Calculated properties

Crystal, Symmetry, Theory, Remark, Formation enthalpy [eV per atom]
Pt2Ge (platinum germanide), No. 194, LDA, doubtful: it includes the strain energy of another functional's geometry, -0.22
SnSi4CGe4, No. 160, PET-OMAD-S (machine-learned potential), -, 0.27
Fe-Rh-Ni compound Fe7Rh4Ni3, No. 6, PBEsol, -, 0.00
SbGaN2, P3m1, PBE, -, 0.26
Fe-Co-Al compound Fe2CoAl, No. 123, LDA, doubtful: it includes the strain energy of another functional's geometry, -0.13
Os6GeAs, No. 166, PET-OMat-S (machine-learned potential), -, 0.59
Ti2CuZnSi4 (titanium copper zinc silicide), No. 115, PBEsol, -, -0.52
GeBiSbS4, No. 119, MACE-MPA-0 (machine-learned potential), -, -0.17